Crystal, Space group, Functional, Mass density [g/cm^3], Formation energy with respect to competing phases [meV atom⁻¹], N(EF) [per eV per atom]
Sn₂Ni₂Nd, P4/nmm, r2SCAN, 8.40, -26, 0.57